When InP [P6_3mc, no. 186] (on the lattice of InAs) is calculated with PBE+D3(BJ), the bulk modulus B is 36 GPa. Experimentally, unstrained InP (zincblende, F-43m) has a bulk modulus of 72.3 GPa (300 K, derived from measured elastic stiffnesses). We ran SevenNet-0+D3(BJ) (machine-learned potential) on Cu2GaAlO4 [C2/m] and found that its bulk modulus B is 170 GPa. When In4TeSeS2 [P3m1, no. 156] is calculated with PBE+D3(BJ), the bulk modulus B is 27 GPa. We ran DFT (PBE) on Mg4SiGe [P4/mmm, no. 123] and found that its bulk modulus B is 53 GPa. We ran SevenNet-0 (machine-learned potential) on MgZnHfSe4 [C2/m, no. 12] and found that its bulk modulus B is 34 GPa. When ZrPtS4 [P2/m, no. 10] is calculated with PET-OMAD-S+D3(BJ) (machine-learned potential), the bulk modulus B is 52 GPa. We ran MACE-MPA-0 (machine-learned potential) on CdSnSSe [P4/mmm] and found that its bulk modulus B is 50 GPa. We ran DFT (PBEsol) on Hg2SSe [R3m, no. 160] (on the lattice of Cd2SSe) and found that its bulk modulus B is 63 GPa. We ran SevenNet-0 (machine-learned potential) on HfCoSi [F-43m, no. 216] and found that its bulk modulus B is 167 GPa. We ran DFT (PBE) on body-centered cubic Ta and found that its bulk modulus B is 196 GPa. Experiment gives it a bulk modulus of 196 GPa (bcc). When Zn8S2Se3Te3 [Pm, no. 6] is calculated with PET-MAD-S 1.6 (machine-learned potential), the bulk modulus B is 58 GPa. When Hg2SeTe [P-4m2] is calculated with Stillinger-Weber (force field), the bulk modulus B is 46 GPa. We ran EAM (force field) on Fe2CoNi [Pmm2, no. 25] (remark: doubtful: it relaxed to a cell whose proportions differ from the given one's by over 8%) and found that its bulk modulus B is 158 GPa. When Pd3Ni3Si2 [Pmmm, no. 47] is calculated with SevenNet-l3i5 (machine-learned potential), the bulk modulus B is 190 GPa. We ran DFT (PBE) on RbPb2PBr2 [P-6m2, no. 187] and found that its bulk modulus B is 27 GPa. We ran PET-MAD-S 1.6 (machine-learned potential) on Al6AsSb5 [Cm] and found that its bulk modulus B is 53 GPa. When MgIr2O4 [Fd-3m, no. 227] is calculated with MACE-MPA-0 (machine-learned potential), the bulk modulus B is 137 GPa. When full-Heusler TiRu2Al is calculated with DFT (PBEsol), the bulk modulus B is 229 GPa. We ran DFT (PBEsol) on GaP and found that its bulk modulus B is 87 GPa. In experiments on it, the bulk modulus is 88.3 GPa. When diamond cubic Si [Fd-3m] is calculated with MACE-MPA-0 (machine-learned potential), the bulk modulus B is 86 GPa. When it is measured, the bulk modulus is 100 GPa (single crystal, 298 K, from single-crystal elastic constants). We ran MACE-MPA-0 (machine-learned potential) on MoPtNi [Imm2, no. 44] and found that its bulk modulus B is 282 GPa. We ran DFT (PBE) on Hf3ZrO8 [P1, no. 1] and found that its bulk modulus B is 193 GPa. We ran DFT (PBEsol) on Y2GaAlO6 [P-6m2, no. 187] and found that its bulk modulus B is 179 GPa. We ran MACE-MPA-0 (machine-learned potential) on Sr3Nb2TiO9 [P-3m1, no. 164] and found that its bulk modulus B is 170 GPa. We ran DFT (PBEsol) on TlPbI3 [Pm-3m, no. 221] and found that its bulk modulus B is 18 GPa. We ran DFT (PBE) on NaAgTe [P4/nmm, no. 129] and found that its bulk modulus B is 29 GPa. When TiRuNiSi2 [I-4m2, no. 119] is calculated with PET-OMat-S (machine-learned potential), the bulk modulus B is 175 GPa. We ran GFN1-xTB (tight binding) on GaAlP2 [P-4m2, no. 115] and found that its bulk modulus B is 69 GPa. We ran GFN1-xTB (tight binding) on SiGe [Imm2, no. 44] and found that its bulk modulus B is 76 GPa. We ran DFT (PBEsol) on YIn2N3 [Immm, no. 71] and found that its bulk modulus B is 172 GPa. When CuAu-ordered Ga2PAs (on the lattice of Al2PAs) is calculated with DFT (PBEsol), the bulk modulus B is 72 GPa. We ran MACE-MPA-0+D3(BJ) (machine-learned potential) on Y4As2O3 [P-6m2] and found that its bulk modulus B is 103 GPa.